Calculated properties

Cs₂LiGeBr₅ (space group Cmc2₁) was studied in DFT-HSE06, where its theoretical band gap equals 3.33 eV.

KCa₂AtO₆ (space group R3) was studied in DFT-HSE06, where its theoretical band gap equals 2.90 eV.

C17H20O2 (space group P-1) was studied in r2SCAN+rVV10, where its theoretical band gap equals 3.07 eV.

Within DFT-HSE06, RbNa₂Ag₃As₂ (space group R3̄m) is found to have a theoretical band gap of 1.03 eV.

Within DFT-r2SCAN, Ag4Se2S (space group C2/m) is found to have a theoretical band gap of 0.00 eV.

HgPaF₆ (space group Fm3̄m) was studied in DFT-HSE06, where its theoretical band gap equals 1.61 eV.

SrCaZnBi2 (space group Cmc21) was studied in DFT-HSE06, where its theoretical band gap equals 0.39 eV.

Within DFT-HSE06, Bi4MgO8 (space group P1) is found to have a theoretical band gap of 2.10 eV.

Within DFT-HSE06, Tl2InAlF6 (space group R-3) is found to have a theoretical band gap of 3.61 eV.

Within DFT-HSE06, K3MgCl5 (space group I4/mcm) is found to have a theoretical band gap of 5.80 eV.

CoHf₃Se₆ (space group R3̄) was studied in DFT-HSE06, where its theoretical band gap equals 0.00 eV.

Within DFT-HSE06, ZnMnCr2O6 (space group R3) is found to have a theoretical band gap of 2.79 eV.

KSb₂F₇ (space group P2₁/c) was studied in DFT-HSE06, where its theoretical band gap equals 5.49 eV.

Within r2SCAN+U, SrLaMnSbO₆ (space group Pc) is found to have a theoretical band gap of 2.54 eV.

Within DFT-HSE06, Rb₃IrH₆ (space group Fm3̄m) is found to have a theoretical band gap of 4.52 eV.

Within DFT-HSE06, W₂MoTe₆ (space group P6̄m2) is found to have a theoretical band gap of 1.26 eV.